DFT results

formula & case & method & remark & result \\
\hline
NH$_2$- and NH-covered beta-phase Si$_3$N$_4$(0001) (6.0 and 6.0 per nm², respectively) & N atom (in Cl2H3HfN2; bonded to 2 H, N and Hf) of the adsorbed product of the step N-HfCl3* + N2H4 → N-HfCl2(NHNH2)* + HCl (earlier: HfCl4 binds at N-H and loses Cl as HCl), surface coverage 0.67 nm⁻² & HSE06 ΔSCF on r²SCAN+rVV10 geometries & its lab check passed, but had no case like this; the product may have lower forms & N 1s binding energy (referenced to the vacuum level of the adsorbate-free surface, calibrated to one measured line) 404.21 eV; N 1s core-level shift with respect to the substrate line 3.77 eV \\
OH-terminated α-cristobalite SiO$_2$(101) bearing 4.9 single Si–OH groups per square nanometer & N atom (in a molecule with no bond to the surface; bonded to 2 N; accepting 2 H bonds from O) of intact adsorbed benzotriazole, surface coverage 0.61 nm⁻² & PBEsol ΔSCF on r²SCAN+rVV10 geometries & its lab check passed, but had no case like this & N 1s binding energy (referenced to the vacuum level of the adsorbate-free surface, calibrated to one measured line) 406.39 eV \\